First-principles data

cubic BaZrO₃ (space group No. 221), under biaxial strain of +1.5% in the (001) plane
functional: RPBE
strain energy: 6.010 meV per atom
avg. in-plane stress (+ = tension): 4.148 GPa

ZrTiN2 (space group P-6m2), started as P-6m2
functional: PBEsol
remark: doubtful
⟨vF⟩: 4.263 10⁵ m/s